At the r2SCAN shifted to the HSE06 gap level, N-Nb$_{2}$O$_{5}$ shows a RI at 589 nm (21° from the c axis) of 2.21, a principal refractive index at 589 nm (56° from a) of 2.22 and a refractive index along the b axis at 589 nm of 2.26. When Nb2O5 (B, C2/c) is measured, the refractive index is 2.64 (at 632.8 nm).
At the r2SCAN+rVV10 shifted to the HSE06 gap level, Sr2Ca2Bi2S [I4/mmm] shows a n(E ⊥ c) at 589 nm of 3.76 and a RI at 589 nm (along c) of 3.83.
According to r2SCAN shifted to the HSE06 gap + SOC, tetragonal Bi$_{2}$SF$_{4}$ [P4$_{2}$/mnm, tetragonal] has a n(E ⊥ c) at 589 nm of 3.82 and a RI at 589 nm (along c) of 3.00.
According to r2SCAN+rVV10 shifted to the HSE06 gap, rhombohedral Cs$_{4}$Pr$_{3}$DyS$_{8}$ [R$\bar{3}$m, rhombohedral] has a n(E ⊥ c) at 589 nm of 2.33 and a RI at 589 nm (along c) of 2.23.
According to r2SCAN+U shifted to the HSE06 gap, triclinic CuNi$_{2}$(PO$_{4}$)$_{2}$ [P$\bar{1}$, triclinic] has a RI at 589 nm (19° from the c axis) of 1.72, a refractive index at 589 nm for light polarized at 24° to b of 1.81 and a principal refractive index at 589 nm (47° from a) of 1.86.
According to r2SCAN shifted to the HSE06 gap, monoclinic SrAg(CO$_{3}$)$_{2}$ [C2/c, monoclinic] has an index of refraction at 589 nm for light polarized perpendicular to the ab-plane of 0.70, a refractive index along the b axis at 589 nm of 1.67 and a RI at 589 nm (along a) of 2.06.
At the r2SCAN shifted to the HSE06 gap level, orthorhombic CeY$_{2}$NpO$_{8}$ [Pmmm, orthorhombic] shows a RI at 589 nm (along a) of 4.03, a refractive index along the b axis at 589 nm of 2.46 and a RI at 589 nm (along c) of 2.51.
According to r2SCAN shifted to the HSE06 gap, triclinic Li$_{2}$Mo$_{4}$O$_{13}$ [P$\bar{1}$, triclinic] has a principal refractive index at 589 nm (5° from a) of 2.14, a RI at 589 nm (13° from the c axis) of 2.17 and a refractive index at 589 nm for light polarized at 35° to b of 2.22.